Computed values

When the (110) ZrNiBi surface (F-43m) (8.8 Å thick) is calculated with HSE06 hybrid DFT, the work function φ is 4.09 eV. When the (10-10) FePt2 surface (P-62m) (6.4 Å thick) is calculated with DFT (PBEsol), the work function φ is 5.24 eV. When the (11-20) Ni3Si4 surface (R-3m) (9.0 Å thick) is calculated with DFT (PBEsol), the work function φ is 4.96 eV. We ran r2SCAN+rVV10 on the (10-10) MgNi2In surface (P6_3/mmc) (11.1 Å thick) and found that its work function φ is 4.55 eV.